Simulation summary

PBEsol gives a neutral Cl vacancy in K2PtCl4 in P4/mmm (28-atom cell, from the pure elements) a formation energy E_f of 3.02 eV.

r2SCAN+rVV10 gives neutral antisite Mg on the Zn sublattice in CdMgZn2Se2Te2 in Cmm2 (32-atom supercell, elemental reference states) (remark: doubtful: it includes the strain energy of another functional's geometry) a formation energy E_f of -1.26 eV.

RPBE predicts that a neutral vacancy on the Ti sublattice (site 2 of 3) in Ti3Mo3Al2C4 in P3m1 (48-atom supercell, elemental reference states) (remark: doubtful: it includes the strain energy of another functional's geometry) has a formation energy E_f of 3.56 eV.

PBEsol gives neutral antisite C on the Si sublattice (site 3 of 4) in ordered Sn0.2Si0.8C in R3m (40-atom supercell, elemental reference states) a formation energy E_f of 4.37 eV.

PET-MAD-S 1.6 (machine-learned potential) gives a neutral Cu vacancy in TiCu in P4/nmm (under -1.5% of biaxial strain in the (001) plane, 32-atom cell, Cu-rich) a formation energy E_f of 1.08 eV.

RPBE predicts that a neutral C self-interstitial in Re2C in P63/mmc (supercell of 24 atoms, under rhenium-rich conditions) (remark: doubtful: it includes the strain energy of another functional's geometry) has a formation energy E_f of 3.64 eV.

PBE predicts that a neutral vacancy on the N sublattice in MgHg2N2 in P-3m1 (35-atom supercell, elemental reference states) has a formation energy E_f of -3.18 eV.

AM05 predicts that neutral antisite Pt on the Te sublattice in PtSeTe in P3m1 (27-atom supercell, elemental reference states) (remark: doubtful: it includes the strain energy of another functional's geometry) has a formation energy E_f of 1.47 eV.

rSCAN predicts that a neutral As vacancy in Al2AsP in P-4m2 (32-atom cell, from the pure elements) (remark: doubtful: it includes the strain energy of another functional's geometry) has a formation energy E_f of 4.53 eV.

r2SCAN gives a neutral vacancy on the S sublattice (next to 4 Cd) in BeCd3S2Se2 in P3m1 (32-atom supercell, elemental reference states) a formation energy E_f of 3.00 eV.

PBE predicts that a neutral Si vacancy in α-cristobalite SiO2 in P41212 (24-atom cell, O-rich) has a formation energy E_f of 7.27 eV.

r2SCAN+D3(BJ) gives neutral antisite Bi on the Sb sublattice (next to 1 Se and 5 Te) in Bi2Sb2SeTe5 in P1 (30-atom supercell, elemental reference states) a formation energy E_f of -0.32 eV.